Calculated properties

Q: What does PBEsol give for orthorhombic Ru$_2$PtPd$_2$Ni$_3$ (No. 25)?
A: The calculated band gap E$_g$ is 0.00 eV.